Within DFT (r2SCAN), H migration by the interstitial mechanism in WSi2 [I4/mmm] (at the highest saddle for diffusion in three dimensions, H next to 2 Si) is found to have an energy ħω of the lower of the two H modes transverse to the diffusion path (frozen lattice) of 73 meV and an energy ħω of the higher of the two H modes transverse to the diffusion path (frozen lattice) of 283 meV.